Calculated properties

Crystal  System  Method  Remark  Result
α-quartz SiO2(0001) with 9.7 geminal silanols per nm²  etch step (*O)2Si(OH)2 + HF(g) → (*O)2SiF(OH) + H2O(g) (HF replacing OH, with a neighbouring group of the surface as the proton's relay), 1.44 nm² cell  transition-state theory on ωB97M-V//r2SCAN+rVV10 with a CCSD(T) cluster correction  r2SCAN+rVV10 missed its lab check on barriers; a lower path may exist  log10 of the rate of passing over the activation barrier in s⁻¹ per available site, gas reactant at 1 Torr, 25 °C -14.8; log10 of the rate of passing over the activation barrier in s⁻¹ per available site, gas reactant at 1 Torr, 250 °C -7.6; log10 of the rate of passing over the activation barrier in s⁻¹ per available site, gas reactant at 1 Torr, 600 °C -3.8; log10 of the first-order rate constant in s⁻¹ for reaction of the adsorbed reactant at 25 °C -11.5; log10 of the first-order rate constant in s⁻¹ for reaction of the adsorbed reactant at 250 °C -1.4; log10 of the first-order rate constant in s⁻¹ for reaction of the adsorbed reactant at 600 °C 3.9
H/Si(110) at a coverage of one H on every top-layer Si atom  etch step (*Si)(*SiH)2SiH + H2O(g) → (*Si)(*SiH)SiH(OH) + *SiH2 (H2O breaking the Si-Si chain bond), 1.25 nm² cell  transition-state theory on r2SCAN+rVV10  this method missed its lab check on barriers  log₁₀[r(1 Torr, 25 °C)/s⁻¹] for reaction from the gas phase (r per free site) -25.2; log₁₀[r(1 Torr, 250 °C)/s⁻¹] for reaction from the gas phase (r per free site) -13.3; log₁₀[r(1 Torr, 600 °C)/s⁻¹] for reaction from the gas phase (r per free site) -6.9; base-10 logarithm of the first-order rate constant in s⁻¹ for reaction of the adsorbed reactant at 25 °C -19.1
Si₀.₅Ge₀.₅(100) surface with OH on the Si atom and H on the Ge atom of every dimer, on alternating sides of the dimer row  etch step (*Ge)(*GeH)(*Si)Si(OH) + HCl(g) → (*Ge)(*GeH)SiCl(OH) + *SiH (HCl breaking the Si-Si back bond), at the Si that starts bonded to O at 1.66, Si at 2.36, Ge at 2.40 and Ge at 2.47 Å, whose 2.36 Å bond breaks, 1.22 nm² cell  transition-state theory on HSE06-D3(BJ)//r2SCAN+rVV10 with a ωB97M-V cluster correction  r2SCAN+rVV10 missed its lab check on barriers; a lower path may exist; one random arrangement of the alloy  log₁₀[r(1 Torr, 25 °C)/s⁻¹] for reaction from the gas phase (r per free site) -17.4; log₁₀[r(1 Torr, 250 °C)/s⁻¹] for reaction from the gas phase (r per free site) -9.0; log₁₀[r(1 Torr, 600 °C)/s⁻¹] for reaction from the gas phase (r per free site) -4.4; base-10 logarithm of the first-order rate constant in s⁻¹ for reaction of the adsorbed reactant at 25 °C -14.5; base-10 logarithm of the first-order rate constant in s⁻¹ for reaction of the adsorbed reactant at 250 °C -2.9; base-10 logarithm of the first-order rate constant in s⁻¹ for reaction of the adsorbed reactant at 600 °C 3.2